Crystal & Symmetry & System & Functional & Largest long-lived d-shell local moment in the paramagnetic state [μ_B] & max. instantaneous d moment [μ_B] \\
\hline
Ca$_2$Ru$_2$O$_7$ & I4$_1$/amd, No. 141 & Se$_{Ru}$, 1-in-8 replacement & PBEsol+DMFT & 1.219 & 2.029 \\